First-principles data

## Sc3GeTe2 in Fddd, (001) surface, 18.0 Å film
HISS results
electronic DOS in a window of about ±0.2 eV centered on the Fermi energy: 0.346 states/eV per atom

## Hf3Se4(001) in C2/m, monoclinic, t_film = 11.8 Å
r²SCAN results
electronic DOS in a window of about ±0.2 eV centered on the Fermi energy: 0.213 states/eV per atom

## Hf4IrAs(101) in P4/mcc, tetragonal, t_film = 8.4 Å
LDA results
remark: doubtful: it includes the strain energy of another functional's geometry
surface formation energy: 2.14 J/m2

## Sr3CaGe2S8 in C2, monoclinic
LDA results
calculated E_gap: 2.02 eV

## Ir2Ni(010) in Immm, orthorhombic, t_film = 12.9 Å
GGA-PBEsol results
surface formation energy: 3.10 J/m2

## Sn4Si3Ge5 in Cm, monoclinic
GGA-PBEsol results
K0: 61 GPa

## FeCo4(110) in I4/m, tetragonal, t_film = 13.2 Å
HSE06 results
calculated E_gap: 0.00 eV

## Mn2Al in I4/mmm, (110) surface, 9.7 Å film
LDA results
electronic DOS in a window of about ±0.2 eV centered on the Fermi energy: 0.904 states/eV per atom

## Hf5Al11 in P4mm, tetragonal, neutral aluminum monovacancy (site 4 of 7), Hf-rich environment, 32 atoms per supercell
vdW-DF3-opt1 results
remark: doubtful: it includes the strain energy of another functional's geometry
formation enthalpy: 1.20 eV

## Rb3AuSn4 in Pmmn
DSH results
calculated largest energy gap near the Fermi level: 1.214 eV
calculated electronic gap between occupied and empty levels: 1.214 eV

## LiNi2IO6 in R3, rhombohedral, neutral lithium monovacancy, simulation box of 40 atoms
GGA-PBEsol results
M_tot per cell: 1 Bohr magnetons
largest single-site spin moment (m_max): 1.318 Bohr magnetons

## GeSe2 in I-42d, tetragonal, tungsten-on-germanium substitution, 1 of 10 replaced
LDA results
calculated electronic gap between occupied and empty levels: 0.539 eV